{"compound": "w-ZnO with 4.17% Ge and 4.17% compensating vacancies on the cation sublattice", "system": "stress-free, one quasi-random Zn44Ge2O48 cell, uniform polarization reversal through the layered hexagonal structure", "method": "LDA", "remark": "the same calculation in r2SCAN+rVV10 missed its lab check; real films switch at far lower fields", "intrinsic coercive field from the maximum slope of the switching path, forward [MV/cm]": 15.7, "intrinsic coercive field for backward switching, from the steepest slope of the energy path [MV/cm]": 15.7}
{"compound": "Hf0.5Zr0.5O2:(Al,P) in the polar Pca2₁ phase, on 3.12% and 3.12% of cation sites respectively", "system": "stress-free, one quasi-random Hf15Zr15AlPO64 cell, uniform polarization reversal through the tetragonal structure", "method": "r2SCAN", "remark": "the same calculation in r2SCAN+rVV10 missed its lab check; the tetragonal structure is distorted; real films switch at far lower fields", "intrinsic coercive field from the maximum slope of the switching path, forward [MV/cm]": 44.3, "intrinsic coercive field for backward switching, from the steepest slope of the energy path [MV/cm]": 21.5}
{"compound": "Hf0.5Zr0.5O2:(Mg,Nb) in the polar Pca2₁ phase, on 6.25% and 12.5% of cation sites respectively", "system": "stress-free, one quasi-random Hf13Zr13Nb4Mg2O64 cell, uniform polarization reversal with the polar and spacer layers swapping roles", "method": "PBEsol", "remark": "the same calculation in r2SCAN+rVV10 missed its lab check; real films switch at far lower fields", "intrinsic coercive field from the maximum slope of the switching path, forward [MV/cm]": 8.7, "intrinsic coercive field for backward switching, from the steepest slope of the energy path [MV/cm]": 9.4}
{"compound": "Ba-doped polar orthorhombic Hf0.5Zr0.5O2 (Pca2₁) with Ba on 3.12% of cation sites and charge-compensating vacancies on 1.56% of O sites", "system": "(111) film at -1% biaxial strain, one quasi-random Zr16Hf15BaO63 cell, uniform polarization reversal with the polar and spacer layers swapping roles", "method": "PBEsol", "remark": "the same calculation in r2SCAN+rVV10 missed its lab check; real films switch at far lower fields", "intrinsic coercive field from the maximum slope of the switching path, forward [MV/cm]": 10.8, "intrinsic coercive field for backward switching, from the steepest slope of the energy path [MV/cm]": 7.8}
{"compound": "Be-doped polar orthorhombic HfO2 (Pca2₁) with Be on 3.12% of cation sites and charge-compensating vacancies on 1.56% of O sites", "system": "(001) film at 0% biaxial strain, one quasi-random Hf31BeO63 cell, uniform polarization reversal with oxygen crossing the cation planes, through Pbcm", "method": "PBEsol", "remark": "the same calculation in r2SCAN+rVV10 missed its lab check; real films switch at far lower fields", "intrinsic coercive field from the maximum slope of the switching path, forward [MV/cm]": 25.3, "intrinsic coercive field for backward switching, from the steepest slope of the energy path [MV/cm]": 17.6}
{"compound": "Gd-doped polar orthorhombic HfO2 (Pca2₁) with Gd on 6.25% of cation sites and charge-compensating vacancies on 1.56% of O sites", "system": "(001) film at +1% biaxial strain, one quasi-random Hf30Gd2O63 cell, uniform polarization reversal with oxygen crossing the cation planes, through Pbcm", "method": "PBEsol", "remark": "the same calculation in r2SCAN+rVV10 missed its lab check; real films switch at far lower fields", "intrinsic coercive field from the maximum slope of the switching path, forward [MV/cm]": 18.0, "intrinsic coercive field for backward switching, from the steepest slope of the energy path [MV/cm]": 17.9}
{"compound": "oxygen-deficient ferroelectric o-phase ZrO2 (Pca2_1), uncompensated, O-site vacancy fraction 1.56%", "system": "(111) film at -2% biaxial strain, Zr32O63 cell, uniform polarization reversal with oxygen crossing the cation planes, through Pbcm", "method": "LDA", "remark": "the same calculation in r2SCAN+rVV10 missed its lab check; real films switch at far lower fields", "intrinsic coercive field from the maximum slope of the switching path, forward [MV/cm]": 13.0, "intrinsic coercive field for backward switching, from the steepest slope of the energy path [MV/cm]": 13.9}
{"compound": "Nd-doped polar orthorhombic ZrO2 (Pca2₁) with Nd on 6.25% of cation sites and charge-compensating vacancies on 1.56% of O sites", "system": "(001) film at -2% biaxial strain, one quasi-random Zr30Nd2O63 cell, uniform polarization reversal with oxygen crossing the cation planes, through Pbcm", "method": "LDA", "remark": "the same calculation in r2SCAN+rVV10 missed its lab check; real films switch at far lower fields", "intrinsic coercive field from the maximum slope of the switching path, forward [MV/cm]": 16.5, "intrinsic coercive field for backward switching, from the steepest slope of the energy path [MV/cm]": 14.8}
{"compound": "HfO2:(La,Ta) in the polar Pca2₁ phase, on 6.25% and 6.25% of cation sites respectively", "system": "(001) film at -2% biaxial strain, one quasi-random Hf28La2Ta2O64 cell, uniform polarization reversal with the polar and spacer layers swapping roles", "method": "r2SCAN", "remark": "the same calculation in r2SCAN+rVV10 missed its lab check; real films switch at far lower fields", "intrinsic coercive field from the maximum slope of the switching path, forward [MV/cm]": 15.4, "intrinsic coercive field for backward switching, from the steepest slope of the energy path [MV/cm]": 16.2}
{"compound": "wurtzite AlN with Y on 8.33% of the cation sites", "system": "(0001) film at 0% biaxial strain, one quasi-random Al44Y4N48 cell, uniform polarization reversal through the layered hexagonal structure", "method": "r2SCAN+rVV10", "remark": "this method missed its lab check; real films switch at far lower fields", "intrinsic coercive field from the maximum slope of the switching path, forward [MV/cm]": 34.9, "intrinsic coercive field for backward switching, from the steepest slope of the energy path [MV/cm]": 34.8}
{"compound": "wurtzite Zn0.67Mg0.33O with Ca on 8.33% of the cation sites", "system": "stress-free, one quasi-random Zn28Mg16Ca4O48 cell, uniform polarization reversal through the layered hexagonal structure", "method": "LDA", "remark": "the same calculation in r2SCAN+rVV10 missed its lab check; real films switch at far lower fields", "intrinsic coercive field from the maximum slope of the switching path, forward [MV/cm]": 9.8, "intrinsic coercive field for backward switching, from the steepest slope of the energy path [MV/cm]": 10.2}
{"compound": "HfO2:(Sr,W) in the polar Pca2₁ phase, on 3.12% and 3.12% of cation sites respectively", "system": "stress-free, one quasi-random Hf30SrWO64 cell, uniform polarization reversal with oxygen crossing the cation planes, through Pbcm", "method": "r2SCAN", "remark": "the same calculation in r2SCAN+rVV10 missed its lab check; real films switch at far lower fields", "intrinsic coercive field from the maximum slope of the switching path, forward [MV/cm]": 18.9, "intrinsic coercive field for backward switching, from the steepest slope of the energy path [MV/cm]": 20.6}
{"compound": "wurtzite AlN alloyed with In and Y at 8.33% and 8.33% of the cation sites, respectively", "system": "stress-free, one quasi-random Al40In4Y4N48 cell, uniform polarization reversal through the layered hexagonal structure", "method": "PBEsol", "remark": "the same calculation in r2SCAN+rVV10 missed its lab check; real films switch at far lower fields", "intrinsic coercive field from the maximum slope of the switching path, forward [MV/cm]": 27.2, "intrinsic coercive field for backward switching, from the steepest slope of the energy path [MV/cm]": 26.4}
{"compound": "Hf0.5Zr0.5O2 (polar orthorhombic, No. 29) doped with Gd on 12.5% of cation sites and F on 6.25% of anion sites", "system": "stress-free, one quasi-random Hf14Zr14Gd4O60F4 cell, uniform polarization reversal through the tetragonal structure", "method": "r2SCAN+rVV10", "remark": "this method missed its lab check; the tetragonal structure is distorted; real films switch at far lower fields", "intrinsic coercive field from the maximum slope of the switching path, forward [MV/cm]": 15.4, "intrinsic coercive field for backward switching, from the steepest slope of the energy path [MV/cm]": 11.8}
{"compound": "Lu-doped polar orthorhombic HfO2 (Pca2₁) with Lu on 6.25% of cation sites and charge-compensating vacancies on 1.56% of O sites", "system": "(111) film at +2% biaxial strain, one quasi-random Hf30Lu2O63 cell, uniform polarization reversal with the polar and spacer layers swapping roles", "method": "r2SCAN+rVV10", "remark": "this method missed its lab check; another path to the same state is lower; real films switch at far lower fields", "intrinsic coercive field from the maximum slope of the switching path, forward [MV/cm]": 15.9, "intrinsic coercive field for backward switching, from the steepest slope of the energy path [MV/cm]": 14.5}
{"compound": "polar orthorhombic (Pca21) Hf0.5Zr0.5O2 with N on 1.56% of the anion sites and F on 1.56% of the anion sites", "system": "stress-free, one quasi-random Hf16Zr16O62NF cell, uniform polarization reversal through the tetragonal structure", "method": "r2SCAN", "remark": "the same calculation in r2SCAN+rVV10 missed its lab check; real films switch at far lower fields", "intrinsic coercive field from the maximum slope of the switching path, forward [MV/cm]": 15.0, "intrinsic coercive field for backward switching, from the steepest slope of the energy path [MV/cm]": 13.8}